We ran DFT (r2SCAN) on calcium nickel gallium silicide (Ca2Ni4Ga3Si) [P-4m2, no. 115] and found that its per-atom electron population of the occupied Si(3p) states is 3.1 and its normalized first moment of the occupied Si 3p projected density of states about E_F is -3.38 eV.
We ran r2SCAN+U on Ba2LaTi3O9 [Cmmm] and found that its per-atom electron population of the occupied Ba(5p) states is 5.9, its normalized first moment of the occupied Ba 5p projected density of states about E_F is -13.26 eV, its per-atom electron population of the occupied La(5d) states is 1.1, its normalized first moment of the occupied La 5d projected density of states about E_F is -5.64 eV, its per-atom electron population of the occupied La(4f) states is 0.2 and its normalized first moment of the occupied La 4f projected density of states about E_F is -4.54 eV.
We ran r2SCAN+rVV10 on zirconium telluride (ZrTe2) [C2/m, no. 12] and found that its per-atom electron population of the occupied Zr(4d) states is 3.0, its normalized first moment of the occupied Zr 4d projected density of states about E_F is -2.84 eV, its per-atom electron population of the occupied Te(5s) states is 1.8, its normalized first moment of the occupied Te 5s projected density of states about E_F is -11.73 eV, its per-atom electron population of the occupied Te(5p) states is 4.3 and its normalized first moment of the occupied Te 5p projected density of states about E_F is -3.43 eV.
When strontium copper cadmium arsenide (Sr3Cu2Cd2As4) [P-3m1, no. 164] is calculated with DFT (r2SCAN), the per-atom electron population of the occupied Cu(3d) states is 9.8, the centre of gravity of the occupied Cu 3d states with respect to the top of the valence band is -3.01 eV, the per-atom electron population of the occupied Cd(4d) states is 10, the centre of gravity of the occupied Cd 4d states with respect to the top of the valence band is -9.47 eV, the per-atom electron population of the occupied As(4s) states is 1.8 and the centre of gravity of the occupied As 4s states with respect to the top of the valence band is -11.14 eV.
We ran r2SCAN+rVV10 on Fr2PoBr6 [Fm-3m, no. 225] and found that its per-atom electron population of the occupied Po(6p) states is 2.7, its per-atom electron population of the occupied Br(4p) states is 5.5 and its centre of gravity of the occupied Br 4p states with respect to the top of the valence band is -1.15 eV.
When V6AuSn [Amm2] is calculated with DFT (r2SCAN), the per-atom electron population of the occupied Sn(5p) states is 3.3 and the normalized first moment of the occupied Sn 5p projected density of states about E_F is -3.44 eV.
We ran DFT (r2SCAN) on barium yttrium silver sulfide (BaYAgS3) [Cmcm, no. 63] and found that its per-atom electron population of the occupied Ag(4d) states is 9.8, its centre of gravity of the occupied Ag 4d states with respect to the top of the valence band is -3.77 eV, its per-atom electron population of the occupied Ba(5p) states is 6.0, its centre of gravity of the occupied Ba 5p states with respect to the top of the valence band is -12.56 eV, its per-atom electron population of the occupied Y(4d) states is 1.8 and its per-atom electron population of the occupied S(3p) states is 5.0.
When NaCrGe2O6 pyroxene is calculated with r2SCAN+U, the per-atom electron population of the occupied Cr(3d) states is 4.0, the centre of gravity of the occupied Cr 3d states with respect to the top of the valence band is -2.05 eV, the per-atom electron population of the occupied Ge(4s) states is 0.5, the centre of gravity of the occupied Ge 4s states with respect to the top of the valence band is -8.09 eV, the per-atom electron population of the occupied Ge(4p) states is 1.0 and the centre of gravity of the occupied Ge 4p states with respect to the top of the valence band is -4.98 eV.
When Sr2EuCu2NbO8 [I4/mcm, no. 140] is calculated with r2SCAN+U, the per-atom electron population of the occupied Eu(5d) states is 1.2, the centre of gravity of the occupied Eu 5d states with respect to the top of the valence band is -3.34 eV, the per-atom electron population of the occupied Eu(4f) states is 6.3, the centre of gravity of the occupied Eu 4f states with respect to the top of the valence band is -1.11 eV, the per-atom electron population of the occupied Cu(3d) states is 9.2 and the centre of gravity of the occupied Cu 3d states with respect to the top of the valence band is -3.69 eV.
When anapaite (Ca2Fe(PO4)2·4H2O) is calculated with r2SCAN+U, the per-atom electron population of the occupied O(2p) states is 5.1 and the centre of gravity of the occupied O 2p states with respect to the top of the valence band is -4.48 eV.
When the Ti-Ir-Bi compound TiIrBi [F-43m, no. 216] is calculated with DFT (r2SCAN), the per-atom electron population of the occupied Ti(3d) states is 2.8, the centre of gravity of the occupied Ti 3d states with respect to the top of the valence band is -1.69 eV, the per-atom electron population of the occupied Ir(5d) states is 8.2, the centre of gravity of the occupied Ir 5d states with respect to the top of the valence band is -2.86 eV, the per-atom electron population of the occupied Bi(6s) states is 1.7 and the centre of gravity of the occupied Bi 6s states with respect to the top of the valence band is -11.67 eV.
We ran DFT (r2SCAN) on the Zr-Pd-In compound Zr3Pd2In [P4/mmm, no. 123] and found that its per-atom electron population of the occupied In(5p) states is 2.3 and its normalized first moment of the occupied In 5p projected density of states about E_F is -2.66 eV.
We ran DFT (r2SCAN) on thallium protactinium neptunium oxide (TlPaNpO6) [Imma, no. 74] and found that its per-atom electron population of the occupied O(2p) states is 4.5 and its centre of gravity of the occupied O 2p states with respect to the top of the valence band is -2.39 eV.
When iron tin fluoride (FeSn2F11) [Ibam, no. 72] is calculated with r2SCAN+U, the per-atom electron population of the occupied Fe(3d) states is 5.5, the centre of gravity of the occupied Fe 3d states with respect to the top of the valence band is -5.78 eV, the per-atom electron population of the occupied Sn(5s) states is 0.5, the centre of gravity of the occupied Sn 5s states with respect to the top of the valence band is -6.42 eV, the per-atom electron population of the occupied Sn(5p) states is 0.6 and the centre of gravity of the occupied Sn 5p states with respect to the top of the valence band is -3.80 eV.
When BaPt2Sb2 [P21/m] is calculated with DFT (r2SCAN), the per-atom electron population of the occupied Ba(5p) states is 6.0, the normalized first moment of the occupied Ba 5p projected density of states about E_F is -13.52 eV, the per-atom electron population of the occupied Pt(5d) states is 9.2, the normalized first moment of the occupied Pt 5d projected density of states about E_F is -3.41 eV, the per-atom electron population of the occupied Sb(5s) states is 1.7 and the normalized first moment of the occupied Sb 5s projected density of states about E_F is -9.77 eV.
We ran r2SCAN+rVV10 on TaSiSe [P4/nmm, no. 129] and found that its per-atom electron population of the occupied Ta(5d) states is 4.1, its normalized first moment of the occupied Ta 5d projected density of states about E_F is -3.59 eV, its per-atom electron population of the occupied Si(3p) states is 2.8, its per-atom electron population of the occupied Se(4p) states is 4.4 and its normalized first moment of the occupied Se 4p projected density of states about E_F is -4.31 eV.
We ran DFT (r2SCAN) on calcium palladium antimonide (CaPd6Sb4) [P-6m2, no. 187] and found that its per-atom electron population of the occupied Pd(4d) states is 9.4, its normalized first moment of the occupied Pd 4d projected density of states about E_F is -3.37 eV, its per-atom electron population of the occupied Sb(5s) states is 1.6, its normalized first moment of the occupied Sb 5s projected density of states about E_F is -10.11 eV, its per-atom electron population of the occupied Sb(5p) states is 3.5 and its normalized first moment of the occupied Sb 5p projected density of states about E_F is -3.92 eV.
We ran DFT (r2SCAN) on the Sr-Mg-Pd compound SrMg4Pd2 [P42/mnm, no. 136] and found that its per-atom electron population of the occupied Pd(4d) states is 9.7 and its normalized first moment of the occupied Pd 4d projected density of states about E_F is -3.01 eV.
When strontium gallium oxide (Sr3Ga4O9) [P-1, no. 2] is calculated with DFT (r2SCAN), the per-atom electron population of the occupied Ga(4s) states is 0.5, the centre of gravity of the occupied Ga 4s states with respect to the top of the valence band is -4.99 eV, the per-atom electron population of the occupied Ga(4p) states is 0.8, the centre of gravity of the occupied Ga 4p states with respect to the top of the valence band is -2.80 eV, the per-atom electron population of the occupied O(2p) states is 5.1 and the centre of gravity of the occupied O 2p states with respect to the top of the valence band is -1.59 eV.
When copper magnesium scandium telluride (CuMgScTe3) [P21/m, no. 11] is calculated with r2SCAN+rVV10, the per-atom electron population of the occupied Cu(3d) states is 9.8, the centre of gravity of the occupied Cu 3d states with respect to the top of the valence band is -2.70 eV, the per-atom electron population of the occupied Sc(3d) states is 1.7, the centre of gravity of the occupied Sc 3d states with respect to the top of the valence band is -2.64 eV, the per-atom electron population of the occupied Te(5s) states is 1.8 and the centre of gravity of the occupied Te 5s states with respect to the top of the valence band is -11.42 eV.
When the Hf-Rh-In compound Hf4Rh5In [P4/mmm, no. 123] is calculated with DFT (r2SCAN), the per-atom electron population of the occupied Hf(5d) states is 2.8, the normalized first moment of the occupied Hf 5d projected density of states about E_F is -3.36 eV, the per-atom electron population of the occupied Rh(4d) states is 8.3, the normalized first moment of the occupied Rh 4d projected density of states about E_F is -3.31 eV, the per-atom electron population of the occupied In(5s) states is 1.1 and the normalized first moment of the occupied In 5s projected density of states about E_F is -6.94 eV.
When lanthanum bismuth oxide (La2Bi4O9) [P-3c1, no. 165] is calculated with DFT (r2SCAN), the per-atom electron population of the occupied Bi(6p) states is 1.4, the centre of gravity of the occupied Bi 6p states with respect to the top of the valence band is -4.08 eV, the per-atom electron population of the occupied O(2p) states is 4.9 and the centre of gravity of the occupied O 2p states with respect to the top of the valence band is -2.81 eV.
When vanadium nickel phosphide (VNiP2) [Pnma, no. 62] is calculated with DFT (r2SCAN), the per-atom electron population of the occupied V(3d) states is 4.2, the normalized first moment of the occupied V 3d projected density of states about E_F is -2.70 eV, the per-atom electron population of the occupied Ni(3d) states is 8.8, the normalized first moment of the occupied Ni 3d projected density of states about E_F is -3.03 eV, the per-atom electron population of the occupied P(3p) states is 3.6 and the normalized first moment of the occupied P 3p projected density of states about E_F is -4.98 eV.
When rubidium bismuth fluoride (Rb2BiF5) [Pnma, no. 62] is calculated with DFT (r2SCAN), the per-atom electron population of the occupied F(2p) states is 5.7 and the centre of gravity of the occupied F 2p states with respect to the top of the valence band is -2.44 eV.
When RbAmO2(CO3) [P63/mmc, no. 194] is calculated with DFT (r2SCAN), the per-atom electron population of the occupied Rb(4p) states is 5.9, the centre of gravity of the occupied Rb 4p states with respect to the top of the valence band is -10.78 eV, the per-atom electron population of the occupied Am(6d) states is 1.4, the centre of gravity of the occupied Am 6d states with respect to the top of the valence band is -5.49 eV, the per-atom electron population of the occupied Am(5f) states is 6.1 and the centre of gravity of the occupied Am 5f states with respect to the top of the valence band is -2.27 eV.
We ran DFT (r2SCAN) on Sr3Au2Al4 [C2/m] and found that its per-atom electron population of the occupied Au(5d) states is 9.7, its normalized first moment of the occupied Au 5d projected density of states about E_F is -4.90 eV, its per-atom electron population of the occupied Al(3p) states is 2.7 and its normalized first moment of the occupied Al 3p projected density of states about E_F is -1.98 eV.
When Hf2AsN [P63/mmc, no. 194] is calculated with DFT (r2SCAN), the per-atom electron population of the occupied N(2p) states is 4.1 and the normalized first moment of the occupied N 2p projected density of states about E_F is -5.74 eV.
When La2Ir2In3 [C2/m] is calculated with DFT (r2SCAN), the per-atom electron population of the occupied In(5s) states is 1.1, the normalized first moment of the occupied In 5s projected density of states about E_F is -6.05 eV, the per-atom electron population of the occupied In(5p) states is 2.0 and the normalized first moment of the occupied In 5p projected density of states about E_F is -2.98 eV.
We ran r2SCAN+rVV10 on thallium zinc bromide (TlZnBr3) [P1, no. 1] and found that its per-atom electron population of the occupied Tl(6s) states is 2.0, its centre of gravity of the occupied Tl 6s states with respect to the top of the valence band is -3.27 eV, its per-atom electron population of the occupied Tl(6p) states is 0.8, its per-atom electron population of the occupied Zn(3d) states is 10, its centre of gravity of the occupied Zn 3d states with respect to the top of the valence band is -5.66 eV and its per-atom electron population of the occupied Br(4p) states is 5.5.
We ran DFT (r2SCAN) on erbium copper germanide (ErCuGe) [P63mc, no. 186] and found that its per-atom electron population of the occupied Er(5d) states is 2.2, its normalized first moment of the occupied Er 5d projected density of states about E_F is -3.17 eV, its per-atom electron population of the occupied Cu(3d) states is 9.7, its normalized first moment of the occupied Cu 3d projected density of states about E_F is -3.73 eV, its per-atom electron population of the occupied Ge(4s) states is 1.4 and its normalized first moment of the occupied Ge 4s projected density of states about E_F is -9.29 eV.
We ran DFT (r2SCAN) on calcium nickel iridium antimonide (Ca2NiIr3Sb4) [P-4m2, no. 115] and found that its per-atom electron population of the occupied Sb(5p) states is 3.6 and its normalized first moment of the occupied Sb 5p projected density of states about E_F is -4.19 eV.
When RbThS2F [P21/m, no. 11] is calculated with r2SCAN+rVV10, the per-atom electron population of the occupied S(3p) states is 4.7, the centre of gravity of the occupied S 3p states with respect to the top of the valence band is -0.85 eV, the per-atom electron population of the occupied F(2p) states is 5.5 and the centre of gravity of the occupied F 2p states with respect to the top of the valence band is -4.10 eV.